Computed values

Crystal; Space group; System; Theory; Remark; Surface formation energy [J m⁻²]
Ba2OsH6; #225; (111)-oriented surface, 18.4 Å film; rVV10; doubtful: it includes the strain energy of another functional's geometry; 0.54
TaIr2; #141; (101)-oriented surface, 7.7 Å film; HSE03; doubtful: it includes the strain energy of another functional's geometry; 3.47
CoB; Pnma; (110) surface, 6.5 Å film; PET-OMat-S (machine-learned potential); -; 2.59
Pb2Sn4S3Se3; #164; (10-10)-oriented surface, 7.2 Å film; MACE-MPA-0 (machine-learned potential); -; 0.24
tetragonal rutile VO2; -; (101)-oriented surface, 11.9 Å film; MACE-MPA-0 (machine-learned potential); -; 0.94
Ag5Al; P-62m; (10-10) surface, 17.1 Å film; WC; doubtful: it includes the strain energy of another functional's geometry; 1.18
CaBiO2I; Cmcm; (110) surface, 10.5 Å film; PBEsol; -; 0.65
Ag2SnS2Te; #36; (100)-oriented surface, 6.1 Å film; HISS; doubtful: it includes the strain energy of another functional's geometry; 0.18
V8Mo; I4/mmm; (101) surface, 11.3 Å film; r2SCAN; -; 2.79
Ta2Pt; #140; (100)-oriented surface, 12.7 Å film; LDA; doubtful: it includes the strain energy of another functional's geometry; 3.05
Ba2BiI; #166; (10-10)-oriented surface, 13.1 Å film; r2SCAN+D4+SOC; doubtful: it includes the strain energy of another functional's geometry; 0.67
Y4Ru3Ni; I4/mmm; (100) surface, 11.9 Å film; HISS; doubtful: it includes the strain energy of another functional's geometry; 1.68